Simulation summary

Within rVV10, C4H12P10S8 (P-1) is found to have a longest distance from P to its first shell of neighbours of 2.228 Å.

Within HSE06+D3, PF3 (Ama2) (at 8 GPa) is found to have a longest distance from P to its first shell of neighbours of 1.581 Å and a change in volume of -31.74 %.

C10H22MnN4O16P4 (P-1) (at 7.5 GPa) was studied in r2SCAN+rVV10, where its longest distance from P to its first shell of neighbours equals 1.572 Å and its change in volume equals -16.58 %.

In2Ga3P5 (Cm) (+2.4% uniaxial strain along [010]) was studied in HSE06 hybrid DFT, where its longest distance from P to its first shell of neighbours equals 2.547 Å and its mean transverse strain equals -0.579 %.

Within HSE06 hybrid DFT, Ga4Al3P2As5 (Imm2) is found to have a longest distance from P to its first shell of neighbours of 2.395 Å.

Within r2SCAN meta-GGA, Sc2PSe (Pmmn) (-0.75% biaxial strain in the (001) plane) is found to have a longest distance from P to its first shell of neighbours of 2.664 Å and a strain normal to the (001) plane of 0.471 %.

Within DFT (PBEsol), Ga2AlPAs2 (Imm2) (-3% biaxial strain in the (010) plane) is found to have a longest distance from P to its first shell of neighbours of 2.370 Å and a strain normal to the (010) plane of 2.003 %.

B4NP2As (Pmm2) (at 3 GPa) was studied in r2SCAN+D3(BJ), where its longest distance from P to its first shell of neighbours equals 2.005 Å and its change in volume equals -8.392 %.

Within r2SCAN meta-GGA, Ba8Sn3GeP8 (P1) (-2.4% biaxial strain in the (001) plane) is found to have a longest distance from P to its first shell of neighbours of 2.483 Å and a strain normal to the (001) plane of 1.750 %.

Within r2SCAN meta-GGA, Ga2Al6P6BiSb (Cm) (at 1 GPa) is found to have a longest distance from P to its first shell of neighbours of 2.411 Å and a change in volume of -1.283 %.

Ba4RhP (C2/m) (-0.8% biaxial strain in the (001) plane) was studied in r2SCAN meta-GGA, where its longest distance from P to its first shell of neighbours equals 3.143 Å and its strain normal to the (001) plane equals 0.482 %.

Within HSE06 hybrid DFT, FePSe (P21/c) (+1.5% uniaxial strain along [001]) is found to have a longest distance from P to its first shell of neighbours of 2.340 Å and a mean transverse strain of -0.199 %.

In5AlP3Sb3 (Amm2) (+1.6% uniaxial strain along [010]) was studied in r2SCAN meta-GGA, where its longest distance from P to its first shell of neighbours equals 2.969 Å and its mean transverse strain equals -0.353 %.

Within r2SCAN meta-GGA, ZnInPO (Pmc21) is found to have a longest distance from P to its first shell of neighbours of 2.522 Å.

Within DFT (PBEsol), InAl3P4 (Amm2) (+1% biaxial strain in the (100) plane) is found to have a longest distance from P to its first shell of neighbours of 2.525 Å and a strain normal to the (100) plane of -0.653 %.

Within HSE06 hybrid DFT, In4AlP3Sb2 (Imm2) is found to have a longest distance from P to its first shell of neighbours of 2.593 Å.

Within r2SCAN meta-GGA, In3GaP3Sb (Cm) (+1.5% uniaxial strain along [010]) is found to have a longest distance from P to its first shell of neighbours of 2.642 Å and a mean transverse strain of -0.421 %.

Within HSE06 hybrid DFT, SrCaZnP2 (Cmc21) (-1% biaxial strain in the (001) plane) is found to have a longest distance from P to its first shell of neighbours of 3.112 Å and a strain normal to the (001) plane of 1.078 %.

Within r2SCAN meta-GGA, Ga6PAs5 (Cm) (-3% biaxial strain in the (010) plane) is found to have a longest distance from P to its first shell of neighbours of 2.359 Å and a strain normal to the (010) plane of 1.814 %.

GaAl5P4As2 (Cm) (+1% biaxial strain in the (001) plane) was studied in r2SCAN meta-GGA, where its longest distance from P to its first shell of neighbours equals 2.410 Å and its strain normal to the (001) plane equals -0.774 %.

Within r2SCAN+D3(BJ), Po3AsP (P2/c) (+0.75% biaxial strain in the (100) plane) is found to have a longest distance from P to its first shell of neighbours of 3.198 Å.

Within r2SCAN meta-GGA, Ca2Ag7AuP4 (Pm) (+1.2% biaxial strain in the (001) plane) is found to have a longest distance from P to its first shell of neighbours of 2.700 Å and a strain normal to the (001) plane of -1.117 %.

wurtzite-derived Zn2PN3 (-2.4% uniaxial strain along [100]) was studied in HSE06 hybrid DFT, where its longest distance from P to its first shell of neighbours equals 1.713 Å and its mean transverse strain equals 0.599 %.

Li5PS4Cl2 (Amm2) was studied in DFT (PBEsol), where its longest distance from P to its first shell of neighbours equals 2.059 Å.